Rb3K2LiAs2 (space group R-3m) / PET-OMat-S+D3(BJ) (machine-learned potential) / volume 33.1 Å³/atom
rock salt BaO (space group Fm-3m, #225) / DFT (PBEsol) / volume 20.9 Å³/atom
HfCr3C2N2 (space group C2/m) / hybrid DFT (HSE06) / volume 9.1 Å³/atom
SrAg2Se2 (space group C2/c, #15) / DFT (PBEsol) (remark: doubtful: it relaxed to a cell whose proportions differ from the given one's by over 8%) / volume 24.1 Å³/atom